r²SCAN gives an O atom (bonded to 2 Ga and 1 Zn; 3.96 Å from the defect) at an O vacancy holding one H (charge -1; as H on metal; the missing O was bonded to 2 In and 1 Ga; nearest metals Ga at 1.5 Å, In at 1.8 Å, In at 2.3 Å, Zn at 3.1 Å and Zn at 3.2 Å) in a-InGaZnO4 model prepared by cooling at 3 K/ps (remark: such values missed their lab check; a learned potential made the glass; it may ionize in a larger cell; metals trap two of the electrons, and in HSE06 such forms are almost never as stable as charge +1) a nuclear quadrupole coupling constant C_Q of ¹⁷O of 6.01 MHz and a η (EFG) of 0.38.